Calculated properties

According to r2SCAN on HSE06 geometries, a substitutional Y impurity at the Al site paired with a substitutional C impurity at the O site in corundum (aluminum oxide) (charge 0, spin 1, about C1 symmetry, nucleus: Al with 5 O at 1.86 to 1.99 Å and 1 C at 1.96 Å, 1.96 Å from the atom with the most spin) (remark: the isotropic part lacks core polarization) has a ²⁷Al isotropic hyperfine coupling constant of 14.3 MHz and a ²⁷Al anisotropic hyperfine constant b (A∥ = a + 2b) of 4.40 MHz.